orthorhombic AuCdCsS2 (Cmme), (111) surface plane, top layer half a plane of Cs, then half a plane of Au, half a plane of Cs and Cd, from the bulk band edges
functional: r2SCAN+rVV10
conduction band minimum below the vacuum level: 1.90 eV